DFT results

compound, symmetry, case, expt., theory, remark, result
ilmenite-type TiZnO₃, -, "neutral V_{O}, 40-atom cell, μ_i = μ_i(pure element)", -, GGA-PBEsol, -, formation energy 4.97 eV
Ba₂PCl, "R3̄m, #166", "(112̄0) surface plane, film thickness 6.8 Å", -, HSE06@PBE, -, ionization potential 3.29 eV
TiW₂Ta₂C₅, "I4/mmm, #139", -, -, GGA-PBEsol, -, lattice constant a 3.098 Å; lattice constant c 21.80 Å; density 13.29 g/cm³; mean distance to the nearest neighbour 2.143 Å; shortest distance between two atoms 2.090 Å
Pt₂GeSi, "P2₁/m, #11", "(010) surface plane, film thickness 5.5 Å", -, LDA, doubtful: it includes the strain energy of another functional's geometry, surface energy 1.57 J/m2
Mo₂W₂Se₃Te₅, "Pm, #6", -, -, GGA-PBE, -, density of states within about 0.4 eV of the Fermi level 0.289 states/eV per atom
Al₂GaScLu₄O₁₂, "R3, #146", -, -, MACE-MPA-0 (machine-learned potential), -, formation energy -3.33 eV/atom
Ga2S3, Imm2, "(100) surface, 9.1 Å film", -, PBEsol+D3, -, ionization potential 5.83 eV
rock-salt ZnO, "Fm3̄m, #225", "(001) surface plane, film thickness 10.8 Å", ZnO (P63mc): ionisation energy 7.92 eV, HSE06@PBE, -, ionization potential 6.59 eV
WMoO6, Pmn21, "sheet, 1 layer", -, GGA-PBE, doubtful: it includes the strain energy of another functional's geometry, formation energy -1.99 eV/atom
tetragonal WCaO₄, -, "(001) surface plane, film thickness 5.8 Å", -, HSE06@PBE, -, electron affinity 2.67 eV
Ni3Ti-type Pt₃Hf, -, "Y_{Hf} (site 1 of 2), substituted fraction x = 1/8", -, GGA-PBEsol, -, density of states within about 0.4 eV of the Fermi level 0.346 states/eV per atom
zinc-blende InAs, F-43m, "Ge substituting for As, 1 in 16", -, GGA-PBEsol, doubtful: it includes the strain energy of another functional's geometry, substitution energy 1.11 eV
Al₃Ga₃N₅P, "P3m1, #156", "Ge_{Ga} (site 2 of 3), substituted fraction x = 1/9", -, GGA-PBE, -, substitution energy 2.44 eV
FeAs₂, "Pnnm, #58", "(100) surface plane, film thickness 7.9 Å", -, GGA-PBEsol, -, surface energy 2.36 J/m2
AlRh₃, "P6₃/mmc, #194", -, -, BLYP, doubtful: it includes the strain energy of another functional's geometry, formation energy -0.44 eV/atom
Bi₂Te₂Se, "R3̄m, #166", "Sb_{Se}, doped with 25% antimony, biaxially strained by -1% in the ordered crystal's own (0001) plane", -, PBE+D3(BJ), doubtful, lattice constant c 29.88 Å
ZnMg₂O₃, "P3̄m1, #164", "(101̄0) surface plane, film thickness 5.1 Å", -, WC, -, electron affinity 3.74 eV
Ga2AsBi, C222, "neutral Bi vacancy, under -1.5% of biaxial strain in the (110) plane (on the ordered crystal's own axes), 32-atom cell", -, GGA-PBE, -, mean outward shift of the defect site's first shell of neighbours -0.535 Å; largest shift of a host atom 0.760 Å
MgLi₂, "Cmcm, #63", -, -, PBE+D3(BJ), -, density of states within about 0.4 eV of the Fermi level 0.488 states/eV per atom
rhombohedral Sb, R-3m, "(0001) surface, 7.4 Å film", "Sb (rhombohedral, R-3m): work function 4.6 eV", LDA, "doubtful: the k-mesh, or the interpolation on it, may be too coarse", work function 4.55 eV
Sn₂CuAu, "Pnnm, #58", -, -, GGA-PBEsol, -, lattice constant a 5.248 Å; lattice constant b 7.262 Å; lattice constant c 4.307 Å; density 10.08 g/cm³; mean distance to the nearest neighbour 2.675 Å; shortest distance between two atoms 2.624 Å
PbMg, "C2/m, #12", "(001) surface plane, film thickness 10.7 Å", -, RPBE, -, work function 3.70 eV
PdAs₂, "Pa3̄, #205", -, "a = 5.98 Å (pyrite), density 7.93 g/cm³ (pyrite, single crystal, calculated from the measured unit cell)", GGA-PBE, -, lattice constant a 6.077 Å; density 7.584 g/cm³; mean distance to the nearest neighbour 2.484 Å; shortest distance between two atoms 2.458 Å
CaFCl, "P6₃/mmc, #194", "(112̄0) surface plane, film thickness 7.8 Å", -, revPBE, -, electron affinity 1.54 eV